According to r2SCAN with HSE06 band edges, an interstitial Pt atom (Pt(i)) in InAl3As4 in P-43m (an ordered alloy, in the growth that favours it most, with chemical potentials relative to the elements of -1.24 eV for Pt) (remark: a lower state may be missing; not checked against measurements) has an E_form at the VBM (q = +2) of 2.06 eV, an E_form at the VBM (q = +1) of 2.08 eV, an E_form at the VBM (q = 0) of 2.54 eV, an E_form at the VBM (q = -1) of 4.58 eV, an E_form at the VBM (q = -2) of 6.75 eV and an E_form (EF at midgap) of 2.54 eV.